Computed values

DFT-PBEsol run on C14 HfAl2 (P63/mmc, #194) finished: volume = 16.9 Å³/atom
vdW-DF-cx run on orthorhombic GeS finished: energy of formation = -0.34 eV/atom; vs experiment: formation enthalpy -69 kJ/mol (298 K)